Simulation summary

With r2SCAN+rVV10, we obtain for the reaction Ge-S + HCl → Ge-Cl + H-S of one molecule with one Ge-S bond in amorphous GeS2 (at one 2.14 Å bond picked for a low product, with the attacked Ge bonded to 3 S, and the leaving S to 2 Ge at an angle of 104° to the bond, in the product) (remark: a learned potential made the glass; the molecule splits at another bond first; the attacked bond doesn't fully break) a distance from the attacked Ge to the leaving S of 2.34 Å, a distance from the attacked Ge to the molecule's Cl of 2.13 Å, a distance from the molecule's Cl to the transferred H of 3.28 Å and a distance from the leaving S to the transferred H of 1.36 Å.